Simulation summary

Compound	Space group	System	Theory	Density of states within about 0.2 eV of the Fermi energy [states/eV per atom]
BaCu2P2	I4/mmm	-	vdW-DF2	0.524
(0001) hexagonal AuAl surface	P6₃/mcm	9.5 Å thick	optB88-vdW	0.310
tetragonal YC2	I4/mmm	(001) surface, 6.1 Å film	r2SCAN+rVV10	0.278
Cu₂P	-	(111) thin film, roughly 12 Å in thickness, outermost Cu sites occupied by Ir	HISS+SOC	0.343